Simulation summary

When a nanosheet of YLaGeI2 (biaxially strained in plane by +0.75%) is calculated with PBE (remark: doubtful), the ionization potential (IP) is 4.9 eV.